{"formula": "monoclinic ordered Sn0.25Si0.25Ge0.5", "sg": "Pm", "case": "(100) in-plane biaxial strain of +0.75%", "xc": "r2SCAN", "N(E) within ~0.4 eV of E_F [states/eV per atom]": 0.045, "strain energy per atom [meV/atom]": 1.079, "mean biaxial stress (tension positive) [GPa]": 1.047}
{"formula": "tetragonal Pd3As", "sg": "I-4", "case": "(001) in-plane biaxial strain of +2%", "xc": "rSCAN", "N(E) within ~0.4 eV of E_F [states/eV per atom]": 0.419}
{"formula": "TaVS5", "sg": "P2/m", "xc": "r2SCAN+rVV10", "N(E) within ~0.4 eV of E_F [states/eV per atom]": 0.430}
{"formula": "tetragonal V2AgO4", "sg": "I41/amd", "case": "non-spin-polarized", "xc": "PBE", "remark": "doubtful", "N(E) within ~0.4 eV of E_F [states/eV per atom]": 1.024}
{"formula": "Co2Ni6Si3Ge", "sg": "P3m1", "xc": "PBE", "N(E) within ~0.4 eV of E_F [states/eV per atom]": 0.636}
{"formula": "WS3", "sg": "P6/mmm", "xc": "optB88-vdW", "N(E) within ~0.4 eV of E_F [states/eV per atom]": 0.550}
{"formula": "ZnNi2O4 spinel", "xc": "PBEsol", "N(E) within ~0.4 eV of E_F [states/eV per atom]": 0.537, "spin polarization near E_F [%]": 81.11, "maximum atom-resolved spin moment [μ_B]": 0.748}
{"formula": "orthorhombic CoNi3Si8", "sg": "Cmmm", "case": "strained +4.5% in shear between [100] and [001]", "xc": "r2SCAN", "N(E) within ~0.4 eV of E_F [states/eV per atom]": 0.163, "strain energy per atom [meV/atom]": 4.873, "shear stress τ [GPa]": 2.540}